DFT results

| Formula | Symmetry | System | Functional | Remark | Result |
|---|---|---|---|---|---|
| tetragonal ordered Mg0.875Cd0.0625Zn0.0625O | P4/mmm | - | r2SCAN | - | volume 9.6 Å³/atom |
| tetragonal Li4O5U | I4/m | - | r2SCAN | - | density 5.78 g/cm^3; ΔE vs. competing phases -21 meV/atom; E_coh 5.31 eV per atom |
| monoclinic Co2HfPa(100) surface | P21/m | NSP calculation | r2SCAN | - | γ_surf 1.50 J/m² |
| tetragonal AgHg2InSe4(101) surface | I-42m | - | r²SCAN+rVV10 | perhaps lowered by a distortion | γ_surf 0.35 J/m² |